Calculated properties

GeHg2Te4 (space group I-4), temperature: 600, bands: hse06, carriers: holes, doping: 19 by r²SCAN's bands fitted to HSE06's (with spin-orbit coupling) -> Eg used (HSE06+SOC) 0.53 eV